DFT results

| compound | space group | method | remark | result |
|---|---|---|---|---|
| monoclinic K2Ge2O5 | Cc | HSE06 | - | volume 17.2 Å³ per atom |
| W2In | P-3m1 | r2SCAN | - | computed band gap 0.00 eV |
| orthorhombic Fe4Nd2Ba2O11 | Cmmm | HSE06 | 4f levels left out | computed least direct gap 3.69 eV |
| tetragonal In5PdLa | P4/mmm | PBEsol | - | shear modulus 34 GPa; Young's modulus 88 GPa |